Computed values

Crystal	Symmetry	Case	Functional	Remark	Result
LaRuGe3	I4mm	neutral germanium-site vacancy (V_{Ge}) (6-fold site), calculated in a cell of 25 atoms	r²SCAN+D3(BJ)+SOC	-	electronic density of states near the Fermi level (within about 0.4 eV) 0.456 states/eV per atom
W2Si	I4/mcm	gallium on the silicon site (Ga_{Si}), substitution level 1/8	HSE06	-	ΔE_sub 1.29 eV
HoPd2Si2	I4/mmm	(100) face, film thickness 4.1 Å	PET-OMat-S (machine-learned potential)	-	surface energy γ 1.39 J/m²
Ti5Pd	Cmmm	(100) face, film thickness 6.6 Å	PBEsol	-	electronic density of states near the Fermi level (within about 0.2 eV) 1.714 states/eV per atom
Fe	Fm-3m	lithium on a lattice site (Li_{Fe}), substitution level 1/27	PBEsol	doubtful	electronic density of states near the Fermi level (within about 0.4 eV) 1.398 states/eV per atom; spin polarization near the Fermi level 1.42 %; maximum local spin moment 1.205 μ_B
Hf2Ta2S5Se3	P3m1	neutral Se vacancy (site 1 of 3), 36-atom cell, from the pure elements	rVV10	doubtful: the cell's symmetry or starting geometry may have kept it from a lower structure	formation energy 3.21 eV
In5GaSe3S3	P1	neutral indium self-interstitial (In_{i}), calculated in a cell of 36 atoms	HSE06+D3(BJ)	-	computed maximum gap around the Fermi energy 1.162 eV; computed HOMO-LUMO energy gap ΔEHL 0.000 eV
ScFe8Al3	P3m1	gallium on the aluminum site (Ga_{Al}) (next to 4 Al and 12 Fe), substitution level 1/9	r2SCAN	-	a-axis lattice constant 4.865 Å; c-axis length 7.849 Å; mean distance between the dopant and its 16 nearest neighbours 2.863 Å; ΔV_atom/V_atom 0.187 %
Hf3ZrS2Se6	Pm	two-dimensional structure, 2 ML	LDA	-	hole conductivity effective mass (directional harmonic mean) 0.175 m0
Cu4Ge2SeS5	P1	-	HSE12s	-	mean atomic volume 19.3 Å3/atom
MgCdZn2O4	P-42m	neutral Cd-on-Zn antisite, 32-atom cell	r2SCAN	-	average outward relaxation of the first-neighbor shell around the defect 0.189 Å; displacement d_max of the most displaced host atom 0.189 Å
NbW2	Fd-3m	Sc substituting for Nb, 1 in 8	r2SCAN	-	electronic density of states near the Fermi level (within about 0.4 eV) 0.716 states/eV per atom
LaTaGe	P4/nmm	(100) surface, 10.1 Å film	r2SCAN	-	electronic density of states near the Fermi level (within about 0.2 eV) 0.910 states/eV per atom
BaPdSiGe2	I4mm	-	MACE-MPA-0 (machine-learned potential)	without LO-TO splitting	highest-frequency Γ mode without LO–TO splitting 256 cm⁻¹
D019 WIr3	P63/mmc	Pd substituting for W, 1 in 6	LDA	doubtful: it includes the strain energy of another functional's geometry	ΔE_sub 1.98 eV
Hf3N2O3	Cmc2_1	carbon on the nitrogen site (C_{N}) (3-fold site), substitution level 1/8	LDA	-	total magnetization of the cell 1 μ_B; maximum local spin moment 0.671 μ_B
PtCu3Al4	Im-3m	-	r2SCAN	-	formation energy from the elements -0.43 eV atom⁻¹
TaW4Mo	P2_1/m	(001) face, film thickness 15.5 Å	HSE06	doubtful: it includes the strain energy of another functional's geometry	surface energy γ 3.58 J/m²
Hf4Zr3ScAl12	P1	-	r2SCAN	-	ρ 6.155 g/cm3; nearest-neighbor distance averaged over all atoms 2.721 Å; a-axis lattice constant 5.529 Å; unit-cell parameter b 7.455 Å; c-axis length 9.552 Å; average distance from Zr to its 13 nearest neighbors 3.090 Å
Ga7N2P2As3	P1	neutral nitrogen-on-phosphorus antisite (N_{P}) (site 1 of 2), 28-atom cell, μi = μi(pure element)	r2SCAN	-	formation energy 0.74 eV
TaW3Se7Te	P3m1	bismuth on the tellurium site (Bi_{Te}), substitution level 1/4	rev-vdW-DF2	-	electronic density of states near the Fermi level (within about 0.4 eV) 0.193 states/eV per atom
hexagonal CdSe	-	tin on the selenium site (Sn_{Se}), substitution level 1/18	TASK	-	total magnetization of the cell 2 μ_B; maximum local spin moment 0.393 μ_B
SrNiAl2	R-3m	(11-20) surface, 6.3 Å film	HSE06	doubtful: it includes the strain energy of another functional's geometry	surface energy γ 1.10 J/m²
UO3	P2_12_12_1	(100) face, film thickness 13.0 Å	N12	-	electron affinity χ 5.16 eV
Ir2Ga	P2/m	neutral gallium-site vacancy (V_{Ga}), calculated in a cell of 24 atoms	HSE06	-	electronic density of states near the Fermi level (within about 0.4 eV) 0.464 states/eV per atom
AgCu2	I4/mmm	(101) face, film thickness 10.6 Å	HSE06	-	WF 4.29 eV
HfCrN	P4/nmm	-	PBEsol+SOC	-	electronic density of states near the Fermi level (within about 0.4 eV) 0.511 states/eV per atom
WAl5	P6322	Pt substituting for Al (site 3 of 3), 1 in 30	HSE06	-	electronic density of states near the Fermi level (within about 0.4 eV) 0.159 states/eV per atom
Ti2NbSb	P4/mmm	-	r2SCAN	-	electronic density of states near the Fermi level (within about 0.2 eV) 0.747 states/eV per atom; mean carrier speed at the Fermi energy 3.305 10⁵ m/s
V8Ru	I4/mmm	(101) surface, 8.4 Å film	PBEsol	-	surface energy γ 3.07 J/m²
Hf4S5SeTe2	Pm	-	SCAN+rVV10	doubtful: the gap is so narrow that the bands may be crossed or inverted	computed electronic band gap 0.10 eV
Sc3GaO6	R-3	zinc on the gallium site (Zn_{Ga}) (site 1 of 2), substitution level 1/4	PBEsol	-	ΔE_sub 3.16 eV